Relaxed structures from a DFT study of Mg on Al's site next to N on O's site in Al2O3 (R-3c)

They can include metastable forms and reference structures, such as a clean host or a free molecule. Learned potentials proposed many of the starting structures, and made any amorphous part.

A periodic cell (Al75MgNO113, charge -1, net moment 1 μB), relaxed in r2SCAN:
190
Lattice="4.7594 10.9914 -4.332 7.1392 -9.6175 -4.332 -11.8986 -1.3739 -4.332" pbc="T T T"
O -0.732 -1.485 -11.907
O 1.649 0.112 -11.914
O -0.921 1.377 -11.912
Al 0 0 -11.07
Al 0.004 -2.748 -10.586
Al -2.374 1.377 -10.588
Al 2.38 1.371 -10.593
O 3.106 -2.862 -9.753
O -4.019 -1.264 -9.753
O 5.492 -1.264 -9.754
O -1.456 -0.001 -9.751
O 3.303 -0.008 -9.765
O 0.73 1.262 -9.751
O 5.496 1.259 -9.766
O -1.649 2.864 -9.75
O 3.107 2.859 -9.758
O -1.657 -5.38 -9.738
O -3.84 -4.113 -9.737
O 0.92 -4.125 -9.744
O -1.647 -2.858 -9.744
O 0.729 -1.265 -9.75
O -4.019 1.265 -9.748
O -3.83 4.127 -9.747
O 0.921 4.12 -9.745
O -1.65 5.389 -9.744
Al -4.768 -5.485 -8.895
Al -0.003 -5.499 -8.906
Al -2.376 -1.372 -8.903
Al 2.381 -1.373 -8.908
Al 7.14 -1.373 -8.905
Al 0.001 2.745 -8.9
Al 4.756 2.732 -8.918
Al -4.748 2.751 -8.905
Al -2.382 6.875 -8.909
Al -4.759 -8.236 -8.421
Al -2.38 -4.123 -8.419
Al 2.377 -4.124 -8.423
Al -4.761 -0.005 -8.422
Al 0.007 0.002 -8.418
Al 4.76 -0.008 -8.431
Al 9.522 0.001 -8.424
Al -2.374 4.125 -8.421
Al 2.382 4.113 -8.417
Al -4.766 8.243 -8.427
O -0.923 -9.619 -7.585
O -3.11 -8.355 -7.58
O -5.493 -6.756 -7.57
O -0.729 -6.76 -7.582
O -3.303 -5.491 -7.57
O 1.457 -5.498 -7.581
O -5.492 -4.234 -7.578
O -0.728 -4.236 -7.58
O 4.023 -4.233 -7.58
O -3.103 -2.639 -7.578
O 1.648 -2.645 -7.584
O 6.408 -2.634 -7.58
O -5.653 -1.391 -7.587
O -0.921 -1.374 -7.582
O 3.843 -1.395 -7.608
O 8.597 -1.365 -7.578
O -3.108 -0.113 -7.583
O 1.657 -0.124 -7.597
O 6.414 -0.114 -7.587
O -5.475 1.493 -7.583
O -0.745 1.488 -7.607
O 4.049 1.474 -7.631
O 8.794 1.487 -7.584
O 1.462 2.743 -7.581
O 6.236 2.745 -7.591
O -3.296 2.753 -7.581
O -5.484 4.015 -7.579
O -0.728 4.011 -7.581
O 4.048 4.025 -7.609
O 8.791 4.013 -7.582
O -7.862 5.611 -7.574
O -3.109 5.607 -7.582
O 1.652 5.602 -7.578
O -5.678 6.868 -7.572
O -0.924 6.867 -7.582
O -3.11 8.131 -7.587
Al -7.141 -6.867 -6.738
Al -2.381 -6.871 -6.738
Al 2.379 -6.872 -6.743
Al -4.757 -2.75 -6.741
Al 0 -2.751 -6.736
Al 4.757 -2.746 -6.74
Al 9.521 -2.734 -6.735
Al 2.399 1.349 -6.693
Al -7.136 1.376 -6.749
Al -2.377 1.373 -6.741
Al 7.151 1.366 -6.741
Al -4.758 5.495 -6.738
Al -0.001 5.491 -6.734
Al 4.759 5.499 -6.735
Al -2.379 9.617 -6.747
Al 2.381 -9.616 -6.262
Al -4.76 -5.499 -6.251
Al -0.001 -5.501 -6.256
Al 4.755 -5.491 -6.257
Al -7.133 -1.36 -6.274
Al -2.379 -1.376 -6.254
Al 2.38 -1.38 -6.263
Al 7.135 -1.373 -6.252
Al -4.758 2.747 -6.258
Al 4.813 2.761 -6.287
Al -2.381 6.87 -6.259
Al 2.378 6.868 -6.251
Al 7.138 6.868 -6.257
Al 0.01 2.734 -6.249
Al -9.54 2.753 -6.245
O 3.141 0.067 -5.472
O 0.849 1.331 -5.473
N 3.129 2.725 -5.512
O 3.113 -8.133 -5.418
O 0.924 -6.877 -5.421
O 5.675 -6.864 -5.411
O -1.653 -5.609 -5.417
O 3.107 -5.608 -5.416
O 7.854 -5.589 -5.379
O -8.792 -4.013 -5.416
O -4.032 -4.014 -5.413
O 0.726 -4.021 -5.415
O 5.484 -4.007 -5.412
O -1.464 -2.758 -5.42
O 3.298 -2.757 -5.419
O -6.218 -2.746 -5.418
O -8.793 -1.484 -5.421
O -4.027 -1.489 -5.411
O 0.722 -1.505 -5.42
O 5.488 -1.484 -5.415
O -6.399 0.113 -5.401
O -1.663 0.105 -5.413
O -8.596 1.375 -5.412
O -3.839 1.374 -5.416
O 5.706 1.372 -5.428
O -6.406 2.638 -5.413
O -1.657 2.639 -5.418
O -4.031 4.232 -5.414
O 0.71 4.247 -5.409
O 5.525 4.256 -5.427
O -1.468 5.501 -5.413
O 3.306 5.518 -5.404
O 0.723 6.765 -5.418
O 5.492 6.764 -5.413
O 3.102 8.353 -5.407
O 0.92 9.619 -5.417
Al 4.763 -8.243 -4.575
Al -2.381 -4.127 -4.57
Al 2.375 -4.123 -4.572
Al -9.522 0 -4.583
Al -4.756 -0.001 -4.574
Al 0.005 -0.006 -4.575
Al 4.735 0.022 -4.582
Al -2.38 4.122 -4.573
Al 4.755 8.238 -4.565
Al 2.364 4.135 -4.533
Al 2.383 -6.869 -4.096
Al -4.763 -2.751 -4.093
Al -0.007 -2.747 -4.088
Al 4.754 -2.737 -4.093
Al -7.138 1.37 -4.098
Al -2.376 1.372 -4.093
Al -0.003 5.499 -4.086
Al 4.762 5.492 -4.093
Mg 2.325 1.366 -4.021
O 1.653 -5.388 -3.252
O -5.487 -1.267 -3.252
O -0.775 -1.287 -3.255
O -3.113 2.858 -3.25
O -0.925 -4.124 -3.249
O 3.839 -4.12 -3.249
O -3.118 -2.868 -3.246
O 1.646 -2.876 -3.247
O 4.024 -1.263 -3.249
O 1.37 -0.102 -3.211
O -3.307 0.001 -3.248
O -5.488 1.264 -3.249
O -0.74 1.266 -3.243
O 4.127 1.263 -3.242
O 1.602 2.974 -3.192
O -0.939 4.134 -3.242
O 3.846 4.141 -3.228
O 1.646 5.434 -3.245
Al -2.392 -1.38 -2.409
Al 2.368 -1.381 -2.411
Al -0.009 2.757 -2.403
Al -0.001 -0.018 -1.93
O 0.912 -1.389 -1.055
O -1.653 -0.114 -1.081
O 0.722 1.487 -1.08

A periodic cell (Al151MgNO227, charge +1, net moment 1 μB), relaxed in r2SCAN:
380
Lattice="4.7594 8.2436 12.996 -4.7594 8.2436 -12.996 -11.8986 6.8697 8.664" pbc="T T T"
Al -4.762 8.247 -11.073
Al -7.143 9.616 -10.59
O -4.036 6.989 -9.752
O -4.034 9.511 -9.751
Al -9.518 10.988 -8.907
Al -4.765 8.247 -8.424
O -3.123 5.622 -7.589
O -3.115 8.139 -7.585
O -5.493 9.729 -7.582
O -8.063 10.988 -7.584
O -3.305 10.991 -7.582
O -10.245 12.251 -7.582
Al -7.142 9.617 -6.74
Al -2.387 6.872 -6.262
Al -9.518 10.988 -6.257
Al -4.765 10.987 -6.258
O -4.033 6.758 -5.42
O -6.416 8.353 -5.412
O -8.6 9.616 -5.409
O -3.841 9.614 -5.418
O -6.414 10.878 -5.416
O -8.788 12.475 -5.419
O -4.041 12.472 -5.416
O -10.968 13.741 -5.413
Al -2.375 4.116 -4.584
Al -4.762 8.243 -4.58
Al -11.893 12.366 -4.582
Al -7.141 12.364 -4.575
Al -2.397 12.353 -4.573
Al -4.75 5.493 -4.099
Al -7.14 9.618 -4.089
Al -2.381 9.611 -4.091
Al -14.278 13.742 -4.089
Al -9.515 13.746 -4.092
Al -4.766 13.736 -4.089
O -3.103 5.376 -3.255
O -5.48 6.973 -3.258
O -3.299 8.237 -3.253
O -5.487 9.504 -3.254
O -10.44 12.378 -3.266
O -12.627 13.642 -3.256
O -15.008 15.228 -3.253
O -8.067 8.24 -3.237
O -10.255 9.504 -3.243
O -7.872 11.103 -3.249
O -3.113 11.097 -3.25
O -5.684 12.364 -3.249
O -7.868 13.63 -3.248
O -3.114 13.62 -3.247
O -10.244 15.232 -3.245
Al -7.118 6.879 -2.42
Al -2.377 6.862 -2.413
Al -9.527 11.006 -2.422
Al -4.762 10.989 -2.408
Al -11.898 15.125 -2.408
Al -7.139 15.114 -2.406
Al -2.396 15.101 -2.395
Al -2.374 4.116 -1.932
Al -4.744 8.244 -1.934
Al -11.911 12.395 -1.946
Al -7.138 12.37 -1.925
Al -2.382 12.356 -1.919
Al -14.283 16.492 -1.923
O -1.453 2.735 -1.1
O -4.031 4.008 -1.09
O -1.646 5.597 -1.09
O -3.835 6.863 -1.09
O -6.399 8.126 -1.118
O -1.649 8.123 -1.086
O -8.791 9.736 -1.077
O -4.025 9.728 -1.089
O -10.986 11.03 -1.139
O -6.214 10.996 -1.085
O -1.458 10.983 -1.081
O -13.564 12.274 -1.103
O -8.791 12.268 -1.086
O -4.03 12.256 -1.08
O -1.656 13.845 -1.078
O -11.173 13.868 -1.089
O -6.411 13.854 -1.082
O -13.359 15.126 -1.085
O -8.595 15.12 -1.08
O -3.839 15.114 -1.081
O -11.171 16.391 -1.08
Al -4.754 5.494 -0.245
Al -7.111 9.622 -0.247
Al -2.379 9.61 -0.242
Al -4.763 13.742 -0.238
Al -14.284 13.753 -0.249
Al -9.523 13.757 -0.243
Al 0.001 2.743 0.234
Al -7.112 6.888 0.238
Al -2.377 6.864 0.237
Al -9.522 11.034 0.217
Al -4.741 11.006 0.245
Al -0.008 10.991 0.243
Al -11.901 15.125 0.239
Al -7.139 15.117 0.245
Al -2.383 15.111 0.248
O -7.691 8.387 1.041
O -10.538 9.745 0.998
O -0.923 1.374 1.076
O -3.112 2.637 1.076
O -5.511 4.239 1.075
O -0.726 4.227 1.072
O -3.3 5.486 1.075
O -5.472 6.753 1.079
O -0.728 6.752 1.077
O -3.101 8.351 1.08
O -0.92 9.614 1.083
O -5.629 9.652 1.095
O -12.678 10.942 1.051
O -7.878 10.88 1.095
O -3.096 10.884 1.083
O -10.254 12.505 1.072
O -5.49 12.483 1.085
O -0.731 12.48 1.083
O -8.062 13.745 1.086
O -3.305 13.741 1.086
O -12.828 13.758 1.078
O -10.25 15.015 1.082
O -5.491 15.007 1.085
O -0.731 15.006 1.079
O -12.63 16.606 1.084
O -7.869 16.608 1.085
O -3.112 16.6 1.081
O -10.443 17.869 1.094
Mg -9.377 8.441 1.803
Al -2.378 4.117 1.919
Al -4.746 8.247 1.922
Al -0.006 8.239 1.92
Al -11.905 12.396 1.91
Al -7.141 12.369 1.928
Al -2.38 12.369 1.926
Al -14.285 16.487 1.924
Al -9.518 16.487 1.931
Al -4.762 16.489 1.926
Al -11.949 9.69 2.265
Al -4.752 5.495 2.401
Al -0.005 5.49 2.4
Al -7.096 9.625 2.416
Al -2.377 9.622 2.407
Al -9.516 13.74 2.406
Al -4.762 13.741 2.411
Al -0.007 13.747 2.405
Al -11.905 17.846 2.415
Al -7.138 17.861 2.414
O -1.653 2.858 3.243
O -3.842 4.118 3.243
O 0.921 4.122 3.246
O -6.415 5.381 3.234
O -1.653 5.379 3.242
O -4.025 6.978 3.245
O 0.716 6.977 3.241
O -1.461 8.242 3.247
O 0.722 9.509 3.247
O -11.177 11.073 3.229
O -1.654 11.107 3.249
O -13.357 12.365 3.243
O 0.909 12.372 3.243
O -11.169 13.616 3.248
O -1.655 13.634 3.249
O -13.551 15.221 3.247
O -1.462 16.49 3.247
O -4.034 17.75 3.246
O -8.785 6.968 3.341
O -6.201 8.242 3.262
O -8.767 9.513 3.324
O -4.02 9.507 3.259
O -6.405 11.108 3.262
O -8.601 12.363 3.254
O -3.839 12.368 3.253
O -6.413 13.627 3.254
O -8.79 15.221 3.252
O -4.034 15.226 3.251
O -10.978 16.476 3.251
O -6.22 16.487 3.252
O -13.555 17.744 3.25
O -8.788 17.743 3.252
O -11.167 19.313 3.252
Al -0.004 2.749 4.088
Al -7.099 6.852 4.105
Al -2.38 6.863 4.087
Al -9.523 10.985 4.09
Al -4.752 10.994 4.097
Al -0.011 10.995 4.087
Al -11.903 15.104 4.09
Al -7.139 15.11 4.094
Al -2.384 15.118 4.09
Al -9.518 19.209 4.105
Al -2.383 4.118 4.569
Al -9.379 8.215 4.643
Al -4.748 8.247 4.577
Al -0.019 8.247 4.569
Al -11.903 12.354 4.566
Al -7.141 12.362 4.581
Al -2.385 12.373 4.574
Al -9.521 16.473 4.578
Al -4.762 16.485 4.575
Al -11.898 20.544 4.595
O -0.735 4.006 5.411
O -7.851 5.595 5.432
O -3.106 5.603 5.411
O 1.634 5.6 5.413
O -10.438 6.872 5.394
O -5.661 6.86 5.415
O -0.927 6.867 5.412
O -3.106 8.131 5.418
O 1.627 8.127 5.41
O -10.264 9.666 5.36
O -5.478 9.733 5.426
O -0.738 9.732 5.413
O -12.816 10.977 5.403
O -8.061 10.991 5.442
O -3.3 10.998 5.422
O 1.431 11.008 5.408
O -10.25 12.228 5.414
O -5.49 12.256 5.426
O -0.74 12.263 5.416
O -12.625 13.839 5.411
O -7.871 13.845 5.423
O -3.114 13.854 5.42
O -10.441 15.099 5.416
O -5.685 15.112 5.421
O -0.929 15.119 5.414
O -12.628 16.364 5.414
O -7.87 16.368 5.42
O -3.114 16.377 5.418
O -10.248 17.958 5.421
O -5.49 17.969 5.416
O -12.827 19.209 5.423
O -8.06 19.223 5.42
O -10.243 20.476 5.431
O -7.801 8.127 5.464
Al -11.895 9.601 6.24
Al -4.748 5.489 6.257
Al -0.018 5.488 6.256
Al -7.111 9.634 6.284
Al -2.382 9.617 6.256
Al -9.52 13.731 6.258
Al -4.762 13.742 6.26
Al -0.007 13.748 6.251
Al -11.899 17.842 6.264
Al -7.137 17.852 6.257
Al 2.352 6.85 6.737
Al -2.38 6.871 6.739
Al -9.505 10.995 6.748
Al -4.75 10.998 6.745
Al -0.015 11.004 6.734
Al -11.899 15.102 6.738
Al -7.142 15.109 6.744
Al -2.385 15.115 6.74
Al -9.519 19.227 6.75
Al -7.119 6.869 6.761
O -1.464 5.494 7.58
O -8.788 6.761 7.577
O -4.026 6.76 7.584
O 0.715 6.752 7.581
O -11.165 8.35 7.573
O -6.397 8.36 7.601
O -1.65 8.356 7.581
O -8.595 9.618 7.582
O -3.834 9.621 7.586
O 0.915 9.623 7.576
O -11.162 10.868 7.564
O -6.399 10.886 7.6
O -1.652 10.883 7.582
O -8.785 12.478 7.595
O -4.031 12.482 7.593
O 0.73 12.477 7.577
O -10.973 13.73 7.577
O -6.218 13.74 7.597
O -1.461 13.74 7.583
O -8.789 14.997 7.591
O -4.034 15.004 7.591
O -11.172 16.589 7.579
O -6.412 16.594 7.587
O -8.598 17.855 7.583
O -11.173 19.118 7.583
O -6.409 19.121 7.578
O -8.788 20.72 7.582
O -10.972 21.981 7.577
Al -9.514 8.244 8.427
Al -4.749 8.245 8.429
Al -0.004 8.24 8.423
Al -11.895 12.357 8.414
Al -7.135 12.367 8.437
Al -2.378 12.367 8.416
Al -9.525 16.485 8.418
Al -4.763 16.49 8.425
Al -11.901 20.605 8.423
Al -7.133 9.619 8.92
Al -2.375 9.617 8.904
Al 2.378 9.609 8.894
Al -9.517 13.74 8.911
Al -4.757 13.745 8.91
Al -7.145 17.867 8.901
O -0.73 6.981 9.748
O 1.46 8.239 9.746
O -8.061 8.25 9.748
O -10.247 9.508 9.742
O -0.725 9.506 9.744
O -3.103 11.105 9.744
O 1.659 11.094 9.736
O -10.437 12.362 9.745
O -0.916 12.365 9.747
O -10.25 15.224 9.746
O -10.254 17.751 9.739
O -7.875 19.358 9.73
O -10.447 20.614 9.739
O -3.299 8.249 9.751
O -5.486 9.513 9.759
O -7.86 11.108 9.76
O -5.674 12.381 9.783
O -7.858 13.633 9.775
O -3.11 13.636 9.766
O -5.49 15.225 9.768
O -8.062 16.494 9.754
Al -9.519 10.992 10.589
Al -4.75 10.981 10.587
Al 0.012 10.983 10.584
Al -7.14 15.132 10.583
Al -9.524 19.245 10.572
Al -4.758 8.244 11.077
Al -0.002 8.243 11.072
Al -7.141 12.376 11.093
Al -2.349 12.355 11.051
Al -9.539 16.499 11.06
Al -4.763 16.501 11.079
O -1.65 8.135 11.914
O 3.109 8.133 11.908
O -8.79 9.735 11.913
O -4.033 9.727 11.922
O 0.729 9.727 11.91
O -6.209 11.014 11.94
O -1.454 10.987 11.911
O -3.996 12.214 11.904
O -8.79 12.26 11.921
O -1.671 13.851 11.925
O -8.621 15.106 11.902
O -6.419 16.376 11.946
O -8.804 17.995 11.881
O -6.389 13.891 12
O -3.889 15.128 11.981
Al -4.696 13.639 12.67
Al -7.149 17.924 12.688
Al -7.145 9.624 12.761
Al -2.379 9.617 12.755
Al 2.377 9.616 12.753
Al -9.557 13.724 12.754
Al -9.525 10.986 13.24
Al -0.005 10.992 13.236
Al -7.279 15.161 13.22
Al -9.555 19.257 13.218
Al -4.767 10.978 13.255
O -7.99 16.662 13.999
O -0.929 9.624 14.081
O -7.869 10.886 14.08
O -3.122 10.904 14.085
O -5.495 12.571 14.086
O -8.091 13.744 14.089
O -3.402 13.824 14.102
O -5.957 15.284 14.663
Al -7.157 12.362 14.937
Al -2.393 12.378 14.933
Al -9.573 16.494 14.914
Al -4.765 13.738 15.528
N -6.431 16.085 15.773
O -1.654 11.104 16.248
O -8.613 12.347 16.247
O -8.774 17.738 16.223
O -3.836 12.353 16.263
O -6.423 13.525 16.318
O -8.828 15.192 16.253
Al -7.206 14.975 17.151
Al -2.375 12.349 17.586
O -7.873 13.808 18.44
O -7.847 16.353 18.365
Al -4.749 13.727 19.257
Al -7.135 15.107 19.76

A periodic cell (Al151MgNO227, net moment 2 μB), relaxed in r2SCAN:
380
Lattice="4.7594 8.2436 12.996 -4.7594 8.2436 -12.996 -11.8986 6.8697 8.664" pbc="T T T"
Al -4.761 8.243 -11.071
Al -7.14 9.617 -10.587
O -4.03 6.981 -9.743
O -4.031 9.505 -9.745
Al -9.521 10.991 -8.905
Al -4.76 8.244 -8.422
O -3.107 5.607 -7.58
O -3.11 8.134 -7.58
O -5.489 9.728 -7.581
O -8.061 10.991 -7.581
O -3.302 10.991 -7.58
O -10.248 12.252 -7.581
Al -7.14 9.617 -6.743
Al -2.385 6.877 -6.257
Al -9.52 10.992 -6.257
Al -4.76 10.993 -6.257
O -4.035 6.761 -5.418
O -6.413 8.355 -5.418
O -8.599 9.618 -5.417
O -3.841 9.619 -5.416
O -6.412 10.881 -5.416
O -8.79 12.476 -5.415
O -4.031 12.477 -5.416
O -10.976 13.742 -5.417
Al -2.386 4.122 -4.571
Al -4.762 8.245 -4.578
Al -11.9 12.37 -4.576
Al -7.14 12.366 -4.576
Al -2.381 12.368 -4.575
Al -4.763 5.497 -4.092
Al -7.141 9.618 -4.096
Al -2.383 9.621 -4.092
Al -14.285 13.736 -4.089
Al -9.52 13.741 -4.092
Al -4.762 13.74 -4.091
O -5.491 6.982 -3.256
O -8.062 8.243 -3.255
O -3.306 8.247 -3.251
O -10.249 9.505 -3.252
O -5.492 9.507 -3.253
O -7.87 11.102 -3.251
O -3.111 11.103 -3.251
O -5.684 12.365 -3.251
O -3.119 5.391 -3.245
O -10.441 12.365 -3.247
O -12.629 13.627 -3.249
O -7.869 13.627 -3.247
O -3.118 13.622 -3.247
O -15.008 15.224 -3.245
O -10.245 15.222 -3.243
Al -7.14 6.866 -2.418
Al -2.389 6.875 -2.404
Al -9.52 10.99 -2.414
Al -4.76 10.992 -2.416
Al -11.899 15.111 -2.408
Al -7.139 15.113 -2.408
Al -2.386 4.129 -1.922
Al -4.757 8.244 -1.932
Al -11.899 12.364 -1.924
Al -7.14 12.368 -1.928
Al -2.381 12.366 -1.925
Al -14.278 16.486 -1.924
O -1.465 2.752 -1.08
O -4.032 4.01 -1.083
O -1.656 5.614 -1.077
O -3.841 6.873 -1.083
O -6.408 8.126 -1.099
O -1.654 8.137 -1.081
O -8.792 9.727 -1.095
O -4.028 9.73 -1.089
O -10.974 10.986 -1.077
O -6.219 10.99 -1.09
O -1.46 10.992 -1.082
O -13.546 12.252 -1.078
O -8.789 12.252 -1.081
O -4.034 12.254 -1.084
O -11.17 13.847 -1.081
O -6.412 13.849 -1.082
O -1.658 13.846 -1.075
O -13.357 15.112 -1.081
O -8.597 15.112 -1.081
O -3.842 15.113 -1.083
O -11.17 16.374 -1.081
Al -7.142 9.607 -0.287
Al -4.757 5.493 -0.242
Al -2.378 9.619 -0.243
Al -14.278 13.739 -0.241
Al -9.52 13.74 -0.241
Al -4.761 13.741 -0.242
Al -7.133 6.854 0.229
Al -2.378 6.868 0.241
Al -9.515 10.995 0.238
Al -4.749 10.997 0.229
Al 0.001 10.991 0.243
Al -11.9 15.114 0.242
Al -7.141 15.113 0.242
Al -2.38 15.112 0.242
Al -0.002 2.754 0.251
O -0.923 1.375 1.086
O -3.11 2.636 1.085
O -5.486 4.23 1.082
O -0.735 4.236 1.097
O -3.301 5.495 1.083
O -5.484 6.754 1.076
O -0.731 6.761 1.089
O -7.861 8.353 1.052
O -3.097 8.354 1.08
O -10.395 9.617 1.111
O -5.651 9.601 1.055
O -0.919 9.619 1.086
O -12.614 10.879 1.082
O -7.852 10.881 1.07
O -3.106 10.881 1.081
O -10.245 12.475 1.088
O -5.49 12.472 1.082
O -0.729 12.474 1.087
O -12.822 13.741 1.084
O -8.062 13.739 1.086
O -3.304 13.738 1.084
O -10.248 15.003 1.083
O -5.491 14.999 1.084
O -0.734 14.999 1.092
O -12.628 16.598 1.084
O -7.869 16.597 1.085
O -3.11 16.597 1.084
O -10.441 17.859 1.081
Al -2.382 4.121 1.929
Al -9.533 8.154 1.879
Al -4.725 8.22 1.921
Al 0.001 8.244 1.929
Al -11.901 12.373 1.929
Al -7.141 12.372 1.928
Al -2.379 12.366 1.925
Al -14.279 16.49 1.924
Al -9.52 16.491 1.925
Al -4.76 16.486 1.924
Al -7.027 9.596 2.315
Al -4.761 5.49 2.411
Al -0.001 5.494 2.416
Al -11.89 9.627 2.411
Al -2.371 9.621 2.409
Al -9.527 13.749 2.408
Al -4.758 13.738 2.407
Al 0.002 13.739 2.412
Al -11.9 17.865 2.407
Al -7.139 17.861 2.408
O -6.41 5.386 3.246
O -8.754 6.994 3.172
O -4.017 6.976 3.242
O -6.192 8.24 3.227
O -10.966 8.257 3.19
O -4.021 9.505 3.245
N -8.719 9.72 3.215
O -6.401 11.097 3.233
O -3.837 12.364 3.248
O -11.181 13.644 3.248
O -6.412 13.625 3.25
O -13.553 15.23 3.25
O -4.032 15.223 3.249
O -10.977 16.493 3.248
O -6.219 16.486 3.249
O -4.032 17.749 3.25
O -13.551 17.752 3.248
O -8.79 17.752 3.25
O -11.171 19.346 3.249
O -1.652 2.858 3.253
O -3.837 4.121 3.251
O 0.922 4.121 3.254
O -1.65 5.384 3.255
O 0.729 6.982 3.253
O -1.454 8.245 3.252
O 0.732 9.507 3.252
O -11.197 11.131 3.262
O -1.647 11.104 3.25
O -13.371 12.376 3.253
O -8.606 12.383 3.267
O 0.924 12.365 3.253
O -1.651 13.627 3.251
O -8.792 15.228 3.251
O -1.459 16.488 3.25
Al 0 2.746 4.091
Al -7.151 6.89 4.083
Al -2.373 6.869 4.094
Al -4.749 10.988 4.095
Al 0.003 10.992 4.093
Al -11.902 15.128 4.092
Al -7.141 15.116 4.092
Al -2.38 15.114 4.089
Al -9.522 19.236 4.094
Al -9.609 11.092 4.197
Al -2.378 4.121 4.576
Al -4.754 8.239 4.577
Al 0.005 8.245 4.578
Al -11.94 12.393 4.583
Al -7.14 12.369 4.576
Al -2.375 12.367 4.574
Al -9.519 16.492 4.575
Al -4.76 16.488 4.573
Al -11.904 20.614 4.578
Mg -9.562 8.226 4.71
O -0.728 4.01 5.417
O -7.878 5.616 5.404
O -3.101 5.605 5.419
O 1.652 5.607 5.415
O -5.652 6.854 5.407
O -0.917 6.871 5.418
O -7.761 8.143 5.419
O -3.102 8.133 5.415
O 1.657 8.135 5.416
O -5.473 9.737 5.412
O -0.724 9.73 5.416
O -12.842 11.01 5.426
O -8.065 11.007 5.425
O -3.294 10.995 5.416
O 1.464 10.993 5.417
O -10.281 12.324 5.433
O -5.488 12.255 5.41
O -0.726 12.255 5.415
O -12.643 13.869 5.42
O -7.869 13.856 5.419
O -3.109 13.851 5.414
O -10.446 15.128 5.42
O -5.681 15.113 5.413
O -0.922 15.113 5.415
O -12.632 16.384 5.416
O -7.868 16.378 5.415
O -3.11 16.376 5.414
O -10.248 17.969 5.418
O -5.489 17.971 5.415
O -12.824 19.234 5.415
O -8.059 19.238 5.414
O -10.252 20.481 5.419
O -10.299 9.858 5.476
Al -4.754 5.493 6.255
Al 0.003 5.496 6.257
Al -11.916 9.632 6.269
Al -7.127 9.622 6.258
Al -2.375 9.618 6.257
Al -4.759 13.739 6.253
Al 0 13.74 6.256
Al -9.521 13.766 6.269
Al -11.9 17.865 6.257
Al -7.14 17.865 6.254
Al -7.128 6.884 6.728
Al -2.377 6.87 6.742
Al 2.385 6.873 6.742
Al -4.754 10.991 6.74
Al 0.005 10.991 6.741
Al -11.904 15.12 6.744
Al -7.137 15.116 6.739
Al -2.38 15.113 6.737
Al -9.522 19.232 6.741
Al -9.544 10.991 6.787
O -1.456 5.496 7.583
O -8.792 6.761 7.573
O -4.025 6.758 7.586
O 0.733 6.76 7.582
O -11.174 8.357 7.583
O -6.397 8.358 7.598
O -1.647 8.355 7.582
O -8.596 9.615 7.588
O -3.833 9.618 7.582
O 0.927 9.618 7.581
O -11.187 10.898 7.624
O -6.408 10.882 7.578
O -1.647 10.88 7.58
O -8.796 12.481 7.587
O -4.03 12.477 7.578
O 0.727 12.478 7.581
O -6.218 13.739 7.579
O -1.459 13.739 7.579
O -10.982 13.754 7.596
O -8.789 15.007 7.583
O -4.031 15.001 7.578
O -11.171 16.601 7.585
O -6.41 16.6 7.579
O -8.597 17.861 7.582
O -11.172 19.12 7.585
O -6.411 19.125 7.581
O -8.79 20.717 7.582
O -10.985 21.966 7.613
Al -9.523 8.239 8.422
Al -4.754 8.243 8.426
Al 0.004 8.245 8.423
Al -11.907 12.378 8.438
Al -7.14 12.365 8.421
Al -2.379 12.364 8.419
Al -9.52 16.49 8.424
Al -4.76 16.487 8.416
Al -11.905 20.602 8.431
Al -7.137 9.611 8.908
Al -2.377 9.617 8.905
Al 2.387 9.617 8.905
Al -9.523 13.741 8.914
Al -4.76 13.737 8.902
Al -7.14 17.863 8.904
O -0.73 6.981 9.747
O -3.3 8.243 9.749
O 1.455 8.246 9.747
O -0.73 9.507 9.748
O -7.869 11.101 9.746
O -3.108 11.101 9.744
O 1.648 11.103 9.745
O -5.681 12.363 9.742
O -0.922 12.364 9.745
O -7.87 13.627 9.743
O -3.109 13.626 9.742
O -5.49 15.224 9.742
O -8.059 16.487 9.747
O -10.247 17.75 9.749
O -7.867 19.346 9.75
O -8.062 8.241 9.751
O -10.248 9.505 9.753
O -5.486 9.506 9.751
O -10.442 12.371 9.759
O -10.247 15.227 9.752
O -10.44 20.604 9.758
Al 2.368 6.866 10.587
Al -9.52 10.99 10.591
Al -4.759 10.99 10.586
Al 0.001 10.99 10.587
Al -7.14 15.109 10.58
Al -9.518 19.234 10.591
Al -4.76 8.242 11.074
Al -0.001 8.245 11.071
Al -7.141 12.36 11.068
Al -2.378 12.361 11.067
Al -9.519 16.487 11.071
Al -4.761 16.482 11.062
O -1.651 8.131 11.914
O 3.105 8.13 11.915
O -8.79 9.728 11.915
O -4.029 9.726 11.914
O 0.729 9.729 11.914
O -6.217 10.989 11.911
O -1.458 10.99 11.912
O -4.03 12.247 11.904
O -8.789 12.252 11.913
O -6.413 13.846 11.9
O -1.647 13.848 11.906
O -8.597 15.111 11.91
O -3.838 15.108 11.903
O -6.406 16.377 11.913
O -8.79 17.973 11.912
Al -4.761 13.726 12.739
Al -7.145 17.858 12.749
Al -7.14 9.617 12.754
Al -2.379 9.616 12.755
Al 2.38 9.616 12.755
Al -9.52 13.735 12.756
Al -9.518 10.99 13.239
Al -4.758 10.985 13.236
Al 0.001 10.989 13.237
Al -7.151 15.106 13.223
Al -9.516 19.236 13.24
O -5.499 14.968 14.044
O -0.922 9.615 14.079
O -7.867 10.879 14.078
O -3.107 10.877 14.078
O -5.487 12.465 14.074
O -8.061 13.737 14.074
O -3.298 13.724 14.058
O -7.861 16.604 14.063
Al -7.137 12.365 14.92
Al -2.376 12.363 14.918
Al -9.509 16.49 14.921
Al -4.75 13.724 15.397
O -1.65 11.103 16.243
O -8.597 12.363 16.24
O -3.836 12.363 16.244
O -6.405 13.627 16.236
O -8.777 15.23 16.241
O -8.787 17.757 16.242
Al -7.117 15.117 17.093
Al -2.38 12.375 17.569
O -7.911 13.832 18.406
O -7.863 16.386 18.404
O -5.767 15.006 18.452
Al -4.768 13.726 19.257
Al -7.141 15.091 19.738
